Calculated properties

cubic Cs₄KPu₃Cl₁₂ (No. 229) was studied in r2SCAN+rVV10, where its calculated whole band gap of the insulating spin equals 5.74 eV.
tetragonal Tl₅Te₂Br (No. 140) was studied in DFT-HSE06, where its calculated band gap equals 0.3 eV.